Calculated properties

Task: estimate the r2SCAN+rVV10 result for Sr3SbP (No. 14).
Answer: bulk modulus 35 GPa

Task: estimate the r²SCAN result for AsSe2 (No. 5).
Answer: bulk modulus 13 GPa

Task: estimate the r2SCAN+rVV10 result for CdCsBr3 (No. 194).
Answer: bulk modulus 18 GPa

In experiments on MgY (Pm-3m), the bulk modulus is 42 GPa (Voigt average from measured stiffnesses).
Task: estimate the r²SCAN result for B2 MgY (No. 221).
Answer: bulk modulus 44 GPa

Q: What does r2SCAN+rVV10 give for GaLa2Te (No. 63)?
A: The bulk modulus is 57 GPa.

Task: estimate the r²SCAN result for ThNF (No. 166).
Answer: bulk modulus 147 GPa

Q: What does r2SCAN+rVV10 give for Ga2MgLi6 (No. 166)?
A: The bulk modulus is 30 GPa.

Q: What does r²SCAN give for Sr3MnRuO7 (I4mm)?
A: The bulk modulus is 152 GPa.